DFT results

## amorphous oxide of In and Ga in the atomic ratio 1:2, O atom (bonded to 1 In and 2 Ga; 3.93 Å from the defect) at interstitial H (charge -1; as H on metal; nearest metals In at 1.8 Å, In at 2.0 Å, Ga at 2.7 Å, Ga at 2.9 Å and Ga at 3.0 Å)
HSE06 on r²SCAN geometries results
remark: such values missed their lab check; a learned potential made the glass; usually not the lowest form at this charge
quadrupole coupling C_Q of ¹⁷O: -5.50 MHz

## Al(CH3)_ad on the RhAl(110) facet terminated by both Al and Rh in the presence of 9.9 preadsorbed aluminum atoms per nm², simulation cell of 1.01 nm² in the surface plane
rev-vdW-DF2 results
shortest bond from adsorbate Al to surface Rh: 2.47 Å
shortest bond from adsorbate Al to surface Al: 2.70 Å
Al-C bond length within the adsorbate: 1.99 Å
longest C-H bond length within the adsorbate: 1.11 Å

## gas-phase ligand exchange between BBr3 and SiCl(CH3)3 to form BBr2Cl and SiBr(CH3)3
transition-state theory with Eckart tunneling on ωB97M-V//ωB97X-D3(BJ) results
remark: not checked against measurements
log10 of the rate constant in cm³ molecule⁻¹ s⁻¹ (100 °C, high-pressure limit): -29.0
log10 of the rate constant in cm³ molecule⁻¹ s⁻¹ (200 °C, high-pressure limit): -26.1
log10 of the rate constant in cm³ molecule⁻¹ s⁻¹ (300 °C, high-pressure limit): -24.2
log10 of the rate constant in cm³ molecule⁻¹ s⁻¹ (400 °C, high-pressure limit): -22.8

## amorphous multicomponent oxide with In, Ga and Zn cations in a mole ratio of 2:3:1, O atom (bonded to 1 In and 2 Ga; 3.36 Å from the defect) at an O vacancy (charge +2; the missing O was bonded to 2 In and 2 Ga; nearest metals Ga at 2.2 Å, In at 2.4 Å, In at 2.5 Å, Ga at 3.0 Å and Ga at 3.3 Å)
LAK on r²SCAN geometries results
remark: such values missed their lab check; a learned potential made the glass
quadrupole coupling C_Q of ¹⁷O: 5.14 MHz

## the reaction SiF3N(CH3)2* → N(CH3)2* + SiF3* on Co/Si-terminated CoSi2(110)
harmonic transition-state theory on optB88-vdW//rev-vdW-DF2 results
remark: the same calculation in rev-vdW-DF2 missed its lab check on barriers; a lower path, on which other bonds change too, may exist
log10 of the forward rate constant in s⁻¹ (200 °C): 4.2
log10 of the forward rate constant in s⁻¹ (300 °C): 5.6
log10 of the forward rate constant in s⁻¹ (400 °C): 6.6
log10 of the backward rate constant in s⁻¹ (300 °C, per site at unit coverages): -1.0
log10 of the reaction probability per collision from the gas (300 °C): -6.7

## Zn2SnO4 (P4122) with 25% of the Sn sites occupied by Ge (3.1×10²¹ cm⁻³), periodically doped with neutral impurities, r2SCAN cell parameters from before doping, excluding SOC
TASK on r²SCAN geometries results
remark: the same calculation in HSE06 missed its lab check; other states lie between the host-like edges
calculated change in the band gap on doping (between the host-like band edges): -0.032 eV

## the reaction SiHCl3* → SiHCl2* + Cl* on Si-terminated tetragonal WSi2(112) precovered with 14.5 F per nm², 1.24 nm² cell
RPBE//rev-vdW-DF2 results
remark: the surface itself rearranges; the layer rearranges into a lower form than its reference; the layer has a lower arrangement that the search missed; counts from the reactant's rearranged layer; the top may be too high, as its layer is in a higher form than the reactant's; may include a further rebuilding of the surface; only an estimate, as no saddle converged; the reactant is unbound in this method, so this means little
activation barrier from the adsorbed reactant: 2.63 eV

## α-alumina (R-3c, rhombohedral), platinum-for-aluminum substitution, charge 0, spin 1/2, about C1 symmetry, nucleus: O with 3 Al at 1.87 to 2.04 Å and 1 Pt at 2.03 Å, 2.03 Å from the atom with the most spin
HSE06 results
principal ¹⁷O hyperfine value (smallest in size): -9.99 MHz
principal ¹⁷O hyperfine value (middle in size): -10.1 MHz
principal ¹⁷O hyperfine value (largest in size): -21.1 MHz
core-polarization part of the isotropic ¹⁷O hyperfine coupling: 2.19 MHz